Within HSE06 on r²SCAN geometries, a Zn atom (bonded to 4 O; 3.62 Å from the defect) at an O vacancy (charge 0; the missing O was bonded to 4 Zn; nearest metals Zn at 1.4 Å, Zn at 1.7 Å, Zn at 2.1 Å, Zn at 2.5 Å and Zn at 3.6 Å) in amorphous In-Zn oxide (In:Zn = 1:5) (remark: such values missed their lab check; a learned potential made the glass) is found to have a QCC C_Q for Zn-67 of 19.0 MHz.
the gas-phase reaction HF + cyclo[OSiH2OSiH2OSiH2OSiH2] → HOSiH2OSiH2OSiH2OSiH2F (second reactant: a molecular model of a siloxane ring of four Si; surface modeled: silica) was studied in transition-state theory with Eckart tunneling on ωB97M-V//ωB97X-D3(BJ) (remark: not checked against measurements), where its high-pressure-limit log₁₀(reaction efficiency per collision) at 100 °C equals -13.4, its high-pressure-limit log₁₀(reaction efficiency per collision) at 200 °C equals -11.4, its high-pressure-limit log₁₀(reaction efficiency per collision) at 300 °C equals -10.1 and its high-pressure-limit log₁₀(reaction efficiency per collision) at 400 °C equals -9.1.
Within CCSD(T)//ωB97X-D3(BJ), the gas-phase DI process e⁻ + VO(NH2)3 → 2e⁻ + VO(NH2)2⁺ + NH2 (remark: not checked against measurements; some of this molecule's thresholds have a large triples correction) is found to have a thermochemical reaction threshold ΔE(0 K) of 10.94 eV.
(Ga, La)-codoped w-AlN with Ga on 8.33% and La on 8.33% of cation sites (cell and ions relaxed to zero stress, one Al40Ga4La4N48 SQS cell, single ferroelectric domain) was studied in DFT (PBEsol) (remark: the same calculation in r2SCAN+rVV10 missed its lab check), where its d33 equals 7.2 pm/V, its d31 equals -3.1 pm/V, its d15 equals -6.1 pm/V and its d33,f of a substrate-clamped film along the c axis equals 5.11 pm/V.